DFT results

* Ca2MgO3 (P-3m1), (11-20) surface, 6.5 Å film: TASK IP 3.7 eV
* ordered In0.4Ga0.4Al0.2Sb(100) slab (I-4m2, No. 119), 8.9 Å film: HSE12s IP 5.0 eV
* Cs2Hg3Ge2S8(001) slab (P-1, No. 2), 8.5 Å film: GGA-PBEsol IP 5.7 eV
* ordered Cd0.2Hg0.4Zn0.4Te(010) slab (R3m, No. 160), 8.9 Å film: LDA IP 5.3 eV
* CdSnSb2(110) slab (I-42d, No. 122), 13.8 Å film: HISS+SOC IP 5.0 eV
* TiSnS3Se (Pm, No. 6), sheet, 2 layers: rev-vdW-DF2 (remark: doubtful) IP 6.4 eV
* ZrGeSeTe3 (Cmc2_1, No. 36), sheet, 1 layer: HSE06+D3 IP 5.2 eV
* ZrSn4S10 (C2/m, No. 12), sheet, 1 layer: r2SCAN+D3(BJ)-ATM IP 7.0 eV